First-principles data

Crystal & Symmetry & Method & Result \\
\hline
MnFe3PtNi3 & P4mm & DFT-PBEsol & C$_{13}$ 165.8 GPa; C$_{33}$ 298.1 GPa; C$_{44}$ 130.2 GPa; highest spin moment of any atom 3.163 μB; Poisson's ratio (Voigt–Reuss–Hill average) 0.291; polycrystalline longitudinal elastic wave velocity v$_{l}$ 5.566 km s⁻¹ \\
LaCo$_{2}$SiP & I4mm, No. 107 & DFT-r2SCAN & C$_{13}$ 81.33 GPa; C$_{33}$ 117.3 GPa; C$_{44}$ 104.8 GPa; highest spin moment of any atom 0.850 μB; Poisson's ratio (Voigt–Reuss–Hill average) 0.216; polycrystalline longitudinal elastic wave velocity v$_{l}$ 5.698 km s⁻¹ \\
Sr$_{3}$Mg$_{2}$Cu$_{2}$As$_{4}$ & P-3m1, No. 164 & DFT-PBEsol & C$_{13}$ 28.85 GPa; C$_{33}$ 89.85 GPa; C$_{44}$ 40.96 GPa; Poisson's ratio (Voigt–Reuss–Hill average) 0.210 \\
Mn$_{2}$SSe$_{2}$ & R-3m, No. 166 & r²SCAN+rVV10 & C$_{13}$ 23.57 GPa; C$_{33}$ 41.97 GPa; C$_{44}$ 12.96 GPa; highest spin moment of any atom 4.020 μB; M$_{orb}$ for the most magnetic atomic species 0.013 μB; Poisson's ratio (Voigt–Reuss–Hill average) 0.284 \\
ScAl2Si & I-4m2 & DFT-PBEsol & C$_{13}$ 43.89 GPa; C$_{33}$ 200.0 GPa; C$_{44}$ 83.95 GPa; Poisson's ratio (Voigt–Reuss–Hill average) 0.183; polycrystalline longitudinal elastic wave velocity v$_{l}$ 7.868 km s⁻¹; polycrystalline transverse sound velocity 4.902 km s⁻¹ \\
ordered Sc$_{0.2}$In$_{0.8}$N & I4/m, No. 87 & DFT-PBEsol & C$_{13}$ 129.4 GPa; C$_{33}$ 282.8 GPa; C$_{44}$ 125.0 GPa; Poisson's ratio (Voigt–Reuss–Hill average) 0.263; polycrystalline longitudinal elastic wave velocity v$_{l}$ 6.461 km s⁻¹; polycrystalline transverse sound velocity 3.662 km s⁻¹ \\
MgTl2SiSe4 & I-42m & DFT-PBEsol & C$_{13}$ 18.72 GPa; C$_{33}$ 80.08 GPa; C$_{44}$ 10.72 GPa; Poisson's ratio (Voigt–Reuss–Hill average) 0.317; polycrystalline longitudinal elastic wave velocity v$_{l}$ 2.783 km s⁻¹; polycrystalline transverse sound velocity 1.440 km s⁻¹ \\
NaTl2BiI6 & R3 & DFT-PBEsol & C$_{13}$ 11.53 GPa; C$_{33}$ 13.26 GPa; C$_{44}$ 4.38 GPa; Poisson's ratio (Voigt–Reuss–Hill average) 0.398 \\
Al3PAs2 & P63mc & DFT-PBEsol & C$_{13}$ 39.55 GPa; C$_{33}$ 154.5 GPa; C$_{44}$ 32.23 GPa; Poisson's ratio (Voigt–Reuss–Hill average) 0.280; calculated Vickers hardness (empirical relation) 5.997 GPa; polycrystalline longitudinal elastic wave velocity v$_{l}$ 6.294 km s⁻¹ \\
ZrSHBr & R3m, No. 160 & rVV10 & C$_{13}$ 10.32 GPa; C$_{33}$ 49.12 GPa; C$_{44}$ 8.48 GPa; Poisson's ratio (Voigt–Reuss–Hill average) 0.269 \\
PdNi$_{7}$ & P4/mmm, No. 123 & DFT-r2SCAN & C$_{13}$ 172.5 GPa; C$_{33}$ 278.9 GPa; C$_{44}$ 131.9 GPa; highest spin moment of any atom 0.836 μB; Poisson's ratio (Voigt–Reuss–Hill average) 0.301 \\
WNi$_{12}$Zn$_{3}$ & P4/mmm, No. 123 & DFT-PBEsol & C$_{13}$ 177.9 GPa; C$_{33}$ 277.0 GPa; C$_{44}$ 135.5 GPa; highest spin moment of any atom 0.409 μB; Poisson's ratio (Voigt–Reuss–Hill average) 0.309 \\
RaPo$_{3}$ & P4/mbm, No. 127 & DFT-PBEsol & C$_{13}$ 23.01 GPa; C$_{33}$ 66.99 GPa; C$_{44}$ 26.06 GPa; Poisson's ratio (Voigt–Reuss–Hill average) 0.250; polycrystalline longitudinal elastic wave velocity v$_{l}$ 2.478 km s⁻¹; polycrystalline transverse sound velocity 1.431 km s⁻¹ \\
Cs$_{2}$La$_{2}$SSe$_{3}$ & P3m1, No. 156 & DFT-PBEsol & C$_{13}$ 22.14 GPa; C$_{33}$ 60.28 GPa; C$_{44}$ 18.98 GPa; Poisson's ratio (Voigt–Reuss–Hill average) 0.273 \\
Ru$_{5}$Co$_{2}$ & R-3m, No. 166 & DFT-PBEsol & C$_{13}$ 142.1 GPa; C$_{33}$ 583.1 GPa; C$_{44}$ 144.2 GPa; highest spin moment of any atom 1.593 μB; Poisson's ratio (Voigt–Reuss–Hill average) 0.262; polycrystalline longitudinal elastic wave velocity v$_{l}$ 6.711 km s⁻¹ \\
ordered InP$_{0.8}$As$_{0.2}$ & I-4, No. 82 & DFT-PBEsol & C$_{13}$ 52.08 GPa; C$_{33}$ 93.00 GPa; C$_{44}$ 42.20 GPa; Poisson's ratio (Voigt–Reuss–Hill average) 0.293; calculated Vickers hardness (empirical relation) 4.763 GPa; polycrystalline longitudinal elastic wave velocity v$_{l}$ 4.654 km s⁻¹ \\